Simulation summary

Task: estimate the r2SCAN, harmonic result for Ti2GaC MAX phase (element: Ga).
Answer: square root of the one-axis MSD of gallium atoms at 298 K calculated with the r²SCAN functional 0.092 Å

Task: estimate the r2SCAN, harmonic result for DyGa2 [P6/mmm] (element: Ga).
Answer: square root of the one-axis MSD of gallium atoms at 298 K calculated with the r²SCAN functional 0.102 Å